First-principles data

1. Pb$_{3}$SeTe$_{2}$ in #15, (010) facet, 20.2 Å thick: LDA (remark: doubtful: it includes the strain energy of another functional's geometry) surface energy γ 0.47 J/m2
2. WVO$_{4}$ in #31, (010) facet, 9.4 Å thick: PBEsol surface energy γ 1.15 J/m2